Task: estimate the r2SCAN+rVV10 on r2SCAN geometries result for the recoil ejection of H from the surface of aminated monoclinic HfO2(001) with 3.8 bridging NH2 per 100 Å² and 3.8 bridging OH per 100 Å² (1.06 nm² slab at 0 K, outermost H launched along the outward normal, 1 bond to substrate N) (remark: not checked against measurements).
Answer: energy to remove a neutral H atom to infinity without relaxation 5.11 eV